| formula | symmetry | system | experiment | method | remark | result |
|---|---|---|---|---|---|---|
| orthorhombic ZrSrO₃ | #62 | - | density 5.48 g/cm³ | r2SCAN0 | - | calculated smallest direct gap 6.54 eV; ρ 5.50 g/cm^3; signed distance to the hull of all other phases (positive above) -40 meV atom⁻¹ |
| SnTiO₄ | #113 | - | - | DFT (r2SCAN) | - | mean atomic volume 11.3 Å³ per atom |
| cubic BSb | - | no spin | - | r2SCAN+rVV10 | - | ρ 6.14 g/cm^3; E_coh per atom 4.25 eV atom⁻¹ |
| TcGaSi | I4/mmm | pair: Ga Si | - | PET-MAD scaled to r2SCAN, in a cluster expansion on structures that the potential relaxed and DFT didn't | or higher, for two elements that lie mostly apart | complete disordering temperature (MLIP-based cluster expansion, scaled to DFT) 4000 K |
| RhPrBr | #164 | - | - | r2SCAN+D4 | - | formation energy from the elements -1.34 eV atom⁻¹ |
| Er2MgSe4 | Fd-3m | - | - | r2SCAN+rVV10 | - | B0 61 GPa |
| GaCa₃As₃ | #62 | - | density 4.02 g/cm³ (orthorhombic, calculated from X-ray cell) | r2SCAN+rVV10 | - | ρ 4.07 g/cm^3; signed distance to the hull of all other phases (positive above) -21 meV atom⁻¹; E_coh per atom 3.91 eV atom⁻¹ |
| Ca2TiO4 | Fd-3m | - | - | DFT (r2SCAN) | - | minimum anti-site pair energy 1.70 eV |
| ordered MgSn₀.₅Ge₀.₅N₂ | #31 | - | - | DFT (r2SCAN) | - | ρ 4.82 g/cm^3; signed distance to the hull of all other phases (positive above) 19 meV atom⁻¹; E_coh per atom 4.31 eV atom⁻¹ |
| Y2Ni9Ga | Cmmm | - | - | DFT (r2SCAN) | - | net spin moment 0.16 μB/atom |
| CdMg₂Te₃(010) | #9 | - | - | DFT (r2SCAN) | - | surface energy 0.33 J/m^2 |
| Na₂SnSe₂O₈ | #166 | - | - | DFT (r2SCAN) | - | formation energy from the elements -1.20 eV atom⁻¹ |
| Ir₂LaBa₃O₉ | #194 | - | - | DFT (r2SCAN) | - | ρ 7.75 g/cm^3; signed distance to the hull of all other phases (positive above) -2 meV atom⁻¹; E_coh per atom 5.63 eV atom⁻¹; Fermi-level density of states 0.31 per eV per atom |
| ordered Cd₀.₈₇₅Zn₀.₁₂₅Te | #216 | As_Te center | - | r2SCAN+rVV10, against HSE06's band edges | - | deepest defect transition level, from the nearer of the VBM and CBM 0.15 eV; As acceptor level above the valence band maximum 0.15 eV |
| AlCu₂La₂ | #71 | - | - | DFT (r2SCAN) | - | shear modulus 16 GPa; Young's modulus of elasticity 44 GPa |
| Ag₅PtLa₆(010) | #65 | - | - | DFT (r2SCAN) | - | r²SCAN adsorption energy of H₂O -0.77 eV; r²SCAN adsorption energy of NH₃ -0.77 eV; E_ads(H₂O) − E_ads(NH₃) (r2SCAN) -0.008 eV |